Simulation summary

alpha-quartz SiO2 [P3221], F on O's site next to a vacancy of Si, charge 0, spin 1/2, about C1 symmetry, nucleus: O with 2 Si at 1.61 to 1.62 Å, 2.52 Å from the atom with the most spin
functional: HSE06
integrated p spin density inside the atomic PAW sphere: 0.048 electrons

β-Si3N4 [P63/m], interstitial Ta, charge +2, spin 3/2, about S6 symmetry, nucleus: N with 3 Si at 1.70 to 1.74 Å, 4.47 Å from the atom with the most spin, mean of 6 alike
functional: HSE06
integrated p spin density inside the atomic PAW sphere: 0.002 electrons

monoclinic HfO2 [P21/c], P on Hf's site, charge 0, spin 1/2, about C1 symmetry, nucleus: O with 1 P at 1.57 Å and 2 Hf at 2.21 to 2.29 Å, 1.57 Å from the atom with the most spin
functional: HSE06
remark: this charge is never the stable one
integrated p spin density inside the atomic PAW sphere: 0.066 electrons

wurtzite GaN [P63mc], Cu on Ga's site, charge 0, spin 1, about Cs symmetry, nucleus: N with 3 Ga at 1.95 to 1.96 Å and 1 Cu at 1.99 Å, 1.99 Å from the atom with the most spin, mean of 2 alike
functional: HSE06
integrated p spin density inside the atomic PAW sphere: 0.232 electrons

α-Al2O3 [R-3c], N on O's site next to interstitial H, charge -1, spin 1/2, about C1 symmetry, nucleus: O with 4 Al at 1.86 to 1.97 Å and 1 H at 2.02 Å, 2.02 Å from the atom with the most spin
functional: HSE06
remark: this charge is never the stable one
integrated p spin density inside the atomic PAW sphere: 0.042 electrons

α-quartz germanium(IV) oxide, nearest-neighbor v(O)–v(O) pair, charge +1, spin 1/2, about C1 symmetry, nucleus: O with 2 Ge at 1.73 to 1.78 Å, 1.78 Å from the atom with the most spin, the higher in isotropic coupling's size of 2 such
functional: HSE06
remark: this charge is never the stable one
integrated p spin density inside the atomic PAW sphere: 0.032 electrons

ordered Hf0.5Zr0.5O2 [No. 7], N(i) center, polar orthorhombic phase, Hf and Zr in alternate (001) planes, charge +2, spin 1/2, about C1 symmetry, nucleus: O with 1 N at 1.37 Å, 2 Hf at 2.25 to 2.27 Å and 1 Zr at 2.54 Å, 1.37 Å from the atom with the most spin
functional: HSE06
integrated p spin density inside the atomic PAW sphere: 0.075 electrons

indium gallium zinc oxide [No. 10], nearest-neighbor W(In)–v(In) pair, Ga and Zn ordered in rows, charge +2, spin 1, on the In site with 6 O at a mean 2.19 Å and the In site with 6 O at a mean 2.19 Å, about C2 symmetry, nucleus: O with 2 Ga at 1.90 Å and 1 Zn at 1.99 Å, 2.85 Å from the atom with the most spin, mean of 2 alike
functional: HSE06
integrated p spin density inside the atomic PAW sphere: 0.022 electrons

4H-SiC [P63mc], N on C's site next to a vacancy of Si, 4H polytype, charge -1, spin 1, on the hexagonal site of C and the quasi-cubic site of Si, about Cs symmetry, nucleus: N with 3 Si at 1.76 to 1.77 Å, part of the defect, 3.46 Å from the atom with the most spin
functional: HSE06
integrated p spin density inside the atomic PAW sphere: -0.001 electrons

sinoite (disilicon dinitride oxide), O(N) center, charge -2, spin 1/2, about C1 symmetry, nucleus: O with 3 Si at 1.75 to 1.88 Å, part of the defect, 1.78 Å from the atom with the most spin
functional: HSE06
remark: this charge is never the stable one
integrated p spin density inside the atomic PAW sphere: 0.042 electrons

carbon [No. 227], nearest-neighbor O(C)–v(C) pair, charge 0, spin 1, about C3v symmetry, nucleus: O with 3 C at 1.53 Å, part of the defect, 2.73 Å from the atom with the most spin
functional: HSE06
integrated p spin density inside the atomic PAW sphere: 0.003 electrons

wurtzite zinc monoxide, nearest-neighbor Mg(Zn)–v(Zn) pair, charge 0, spin 1, about C1 symmetry, nucleus: O with 3 Zn at 2.00 to 2.01 Å, 3.66 Å from the atom with the most spin
functional: HSE06
integrated p spin density inside the atomic PAW sphere: 0.675 electrons

bixbyite diindium trioxide [No. 206], nearest-neighbor F(O)–F(i) pair, charge +1, spin 1/2, about C1 symmetry, nucleus: O with 4 In at 2.21 to 2.26 Å and 1 O at 2.46 Å, 2.46 Å from the atom with the most spin
functional: HSE06
integrated p spin density inside the atomic PAW sphere: 0.330 electrons

A-lanthanum sesquioxide, v(O) center, charge -2, spin 1, on the O site with 4 La at a mean 2.39 Å, about C3v symmetry, nucleus: O with 4 La at 2.35 to 2.48 Å, 7.78 Å from the atom with the most spin
functional: HSE06
integrated p spin density inside the atomic PAW sphere: -0.001 electrons

zircon-type hafnium(IV) silicate, nearest-neighbor N(O)–v(O) pair, charge 0, spin 1/2, about Cs symmetry, nucleus: O with 1 Si at 1.63 Å and 2 Hf at 2.14 to 2.22 Å, 3.5 Å from the atom with the most spin, mean of 2 alike
functional: HSE06
remark: this charge is never the stable one
integrated p spin density inside the atomic PAW sphere: 0.011 electrons